Within GGA-PBEsol, substitutional zinc on the gallium site in a sheet of GaBNP (1 in 8) (remark: doubtful: the moment doesn't fit the electron count, so bands are partly filled on this k-mesh) is found to have a total spin moment per cell of 0.759 Bohr magnetons and a maximum local spin moment of 0.108 Bohr magnetons.

Within r2SCAN meta-GGA, the (11-20) Mg2InN surface [P63/mmc] (4.8 Å film) is found to have a surface energy per unit area of 1.29 J/m².

the (100) In4GaN5 surface [Imm2] (5.2 Å film) was studied in GGA-PBEsol, where its ionisation energy equals 5.20 eV.

W3P2N [R32] was studied in r2SCAN meta-GGA, where its E_form equals -0.10 eV/atom.

Within PET-OMAD-S (machine-learned potential), Ti2W2CN [I-4m2] is found to have a volume of 12.2 Å3/atom.

the (110) RhPt4Al5 surface [P4/m] (19.1 Å film) was studied in HSE06 hybrid DFT, where its near-Fermi-level density of states (DOS, window half-width ≈ 0.2 eV) equals 0.279 states/eV per atom.

ZrRhCuIn [F-43m] was studied in r2SCAN meta-GGA, where its volume equals 16.8 Å3/atom.

Substitutional oxygen on the nitrogen site (site 6 of 8) in Zn3Al2Si3N8 [Pm] (1 in 16) was studied in OFR2, where its near-Fermi-level density of states (DOS, window half-width ≈ 0.4 eV) equals 0.193 states/eV per atom.

A sheet of AgAuCl4 was studied in GGA-PBEsol, where its E_vac − E_CBM equals 5.72 eV.

The (11-20) surface of CoPt3Ni3 [R3m] (4.0 Å film) was studied in r2SCAN meta-GGA, where its near-Fermi-level density of states (DOS, window half-width ≈ 0.2 eV) equals 0.979 states/eV per atom, its spin polarization ratio near the Fermi energy equals -65.96 % and its maximum local spin moment equals 2.172 Bohr magnetons.

Within r2SCAN+D3(BJ), substitutional tin on the gallium site in SrZn3Ga [I4mm] (1 in 5) is found to have a ΔE_sub of -0.16 eV.

The (110) surface of K3NbO2S2 [Fmm2] (6.9 Å film) was studied in HSE06 hybrid DFT, where its E_vac − E_CBM equals 1.92 eV.

Within r2SCAN meta-GGA, Sr3Li2AuSn3 [R32] is found to have a crystal density of 5.518 g cm⁻³, an average distance from each atom to its closest neighbor of 3.053 Å, a cell length a of 8.618 Å, a c-axis lattice parameter of 11.65 Å, an avg. distance from Li to its 3 NNs of 2.878 Å and an avg. distance from Au to its 3 NNs of 2.862 Å.

A neutral neon interstitial in Zr3TiIn3Se8 [R-3m] (30-atom cell, from the pure elements) was studied in r2SCAN+D3(BJ), where its formation energy E_f equals 0.01 eV.

Within PET-OMat-S (machine-learned potential), TaCo4Ga3 [I4/mmm] is found to have a volume of 12.6 Å3/atom.

the (110) Zr2Co2Sn surface [Cmmm] (7.4 Å film) was studied in DFT-LDA, where its near-Fermi-level density of states (DOS, window half-width ≈ 0.2 eV) equals 0.756 states/eV per atom.